Simulation summary

DFT-LDA predicts that PtCu4Ni2 [P-1] (remark: doubtful: it includes the strain energy of another functional's geometry) has an E_mix (ref. PtNi6 and PtCu6, both R-3) of 4.332 meV atom⁻¹.